DFT results

Calculations on Mg2ScSbO6 in R3 with DFT-r2SCAN yield a K0 of 172 GPa.

With DFT-r2SCAN, we obtain for Ba4Re6O19 in I23 an ε2^inter(0.5 eV) of 36, an ε2^inter(0.75 eV) of 19, an ε2^inter(1 eV) of 7.7, an ε2^inter(1.25 eV) of 3.6, an ε2^inter(1.5 eV) of 5.2 and an ε2^inter(2 eV) of 3.4.

Calculations on Sc2NiPd in P4/mmm with DFT-r2SCAN yield a closest Sc–Ni contact distance of 2.80 Å and a closest Sc–Pd contact distance of 2.80 Å.

Calculations on CaZr4Pd5 in P4/mmm with DFT-r2SCAN yield a calculated energy band gap of 0.00 eV.

With DFT-r2SCAN, we obtain for Na2SrPuO4 in P2/m a heat of formation of -2.66 eV/atom.

With DFT-r2SCAN, we obtain for Ba2PdO2F2 in I4/mmm a transport spin polarisation of -6 %.

With r²SCAN+rVV10, we obtain for RbNa3Ag2Bi2 in Pm a density-of-states mass of conduction electrons of 0.18 m_e, an effective density of states for electrons at room temperature of 2e+18 cm⁻³, an energy separation to the next conduction band of 0.67 eV, a mh of 0.61 m_e, a hole DOS effective mass of 1.1 m_e and a valence-band effective DOS at room temperature of 2.9e+19 cm⁻³.

Calculations on Nb3Ru4Al in P4/mmm with DFT-r2SCAN yield a perceptual lightness L* of 79, a colour parameter a* of -1, a b* (CIELAB color) of -3 and a chroma C* of 3.

With r²SCAN+rVV10, we obtain for SrHfSb2 in R3m a calculated band-gap energy (incl. SOC) of 0.00 eV.

With DFT-r2SCAN, we obtain for Ba2CuZnSb2F14 in C2/c a crystal density of 4.97 g cm⁻³.

Calculations on SrNi2Rh3 in P6/mmm with DFT-r2SCAN (remark: metallic, and in good metals electrons carry most of the heat) yield a K/G of 2.12, a P-wave velocity VP of 5.24 km s⁻¹, a transverse speed of sound of 2.82 km s⁻¹, a Debye-averaged speed of sound of 3.15 km s⁻¹, a Debye temperature θD of 372 K and a theoretical minimum κL of 0.95 W m-1 K-1.

Calculations on C12H12N2O8U in P-1 with r²SCAN+rVV10 yield a 2p-projected electron count per N site in the occupied bands of 3.6, an occupied N 2p band center relative to the valence band maximum of -3.26 eV, a 1s-projected electron count per H site in the occupied bands of 0.6, an occupied H 1s band center relative to the valence band maximum of -5.41 eV, a 6d-projected electron count per U site in the occupied bands of 1.7 and an occupied U 6d band center relative to the valence band maximum of -3.24 eV.

With DFT-r2SCAN, we obtain for Sc4AuSnC2 in P-6m2 a heat of formation of -0.75 eV/atom.

Calculations on CaLa2Te2 in P4/mbm with r²SCAN+rVV10 yield an absolute local spin moment on La including SOC of 0.14 Bohr magnetons.

Calculations on Sr2PtAg in P2_1/m with DFT-r2SCAN yield a total DOS at the Fermi energy calculated with SOC of 0.38 per eV per atom.

With r²SCAN+U shifted to the HSE06 gap, we obtain for FeSc2PuO8 in Cmmm a refractive index extrapolated to infinite wavelength of 2.40, an optical permittivity ε_opt of 5.77, an index of refraction at 589 nm of 2.64, a zero-frequency electronic birefringence Δn(0) of 0.329, a refractive-index anisotropy at 589 nm of 0.499 and an optical absorption edge at 1 μm⁻¹ (direct transitions only) of 2.62 eV.

With DFT-r2SCAN, we obtain for SrYCuSe3 in Cmcm (remark: elastically unstable) an elastic tensor component C44 of -0.9 GPa, an elastic tensor component C55 of 31.3 GPa and an elastic tensor component C66 of 40.0 GPa.

Calculations on EuRuB4 in Pbam with DFT-r2SCAN yield an average volume of europium atoms by Bader partitioning of 14.8 Å³, an average volume of ruthenium atoms by Bader partitioning of 13.9 Å³ and an average volume of boron atoms by Bader partitioning of 8.5 Å³.

Calculations on Y2NiPtBi2 in Pm with DFT-r2SCAN yield a 4d-projected electron count per Y site in the occupied bands of 2.1, an occupied Y 4d band center relative to the Fermi level of -2.83 eV, a 3d-projected electron count per Ni site in the occupied bands of 9.0, an occupied Ni 3d band center relative to the Fermi level of -1.95 eV, a 5d-projected electron count per Pt site in the occupied bands of 9.0 and an occupied Pt 5d band center relative to the Fermi level of -3.80 eV.

Calculations on Au3GaBi2 in Imm2 with DFT-r2SCAN yield an elastic tensor component C11 of 92.1 GPa, an elastic tensor component C12 of 80.3 GPa, an elastic tensor component C13 of 76.2 GPa, an elastic tensor component C22 of 112 GPa, an elastic tensor component C23 of 64.4 GPa and an elastic tensor component C33 of 95.1 GPa.

With r²SCAN with spin–orbit coupling, we obtain for C8H6BrNS in P2_12_12_1 a valence-band spin-splitting energy of 0.00 meV and an energy separation of the spin-split conduction bands of 1 meV.

Calculations on Pb3TeO6 in R-3 with DFT-r2SCAN yield a 6s-projected electron count per Pb site in the occupied bands of 1.8, an occupied Pb 6s band center relative to the valence band maximum of -5.62 eV, a 6p-projected electron count per Pb site in the occupied bands of 0.9, an occupied Pb 6p band center relative to the valence band maximum of -3.18 eV, a 5s-projected electron count per Te site in the occupied bands of 0.7 and an occupied Te 5s band center relative to the valence band maximum of -9.76 eV.

Calculations on CuZnSi2O6 in C2/c with DFT-HSE06 yield a calculated energy band gap of 3.94 eV.

With r²SCAN+rVV10, we obtain for NH4B6PO10(OH)4·H2O in P-1 a zz component of the N electric-field-gradient tensor in its principal axis system of -0.56 ×10²¹ V/m², an asymmetry parameter of the electric field gradient at N of 0.33, an unsigned quadrupole coupling constant (QCC) of N of 0.279 MHz, a position of the highest-frequency peak in the nitrogen NQR spectrum of 0.232 MHz, a zz component of the P electric-field-gradient tensor in its principal axis system of 1.58 ×10²¹ V/m² and an asymmetry parameter of the electric field gradient at P of 0.32.

Calculations on Ca5Se4S in Immm with DFT-HSE06 yield a calculated minimum vertical gap between the valence and conduction bands of 3.28 eV, a calculated band-gap energy (incl. SOC) of 2.87 eV and a calculated direct band gap with SOC of 3.15 eV.

With DFT-r2SCAN, we obtain for Ti4NiAl11 in P4mm a K0 of 119 GPa.

Calculations on LaZnAsO in R-3m with DFT-r2SCAN yield a heat of formation of -2.06 eV/atom.

Calculations on Mn2TeSe3 in P-3m1 with r²SCAN+rVV10 yield a closest Mn–Se contact distance of 2.49 Å and a closest Mn–Te contact distance of 2.70 Å.

With r²SCAN+rVV10, we obtain for RuV2Te6 in C2/c a cell volume per atom of 28.6 A^3/atom.

With DFT-r2SCAN, we obtain for TlMnHfS3 in Cmcm a closest Mn–S contact distance of 2.33 Å, a closest Hf–S contact distance of 2.59 Å and a closest Tl–S contact distance of 3.23 Å.

With DFT-r2SCAN, we obtain for Co2MnS4 in Fd-3m a net magnetization of 0.00 μB per atom.

With DFT-r2SCAN, we obtain for Ti3VMo4 in Immm a 400–700 nm absorption cross section per volume of a sphere in water in the small-particle limit of 12 μm²/μm³ and a 700–1350 nm absorption cross section per volume of a sphere in water in the small-particle limit of 4.0 μm²/μm³.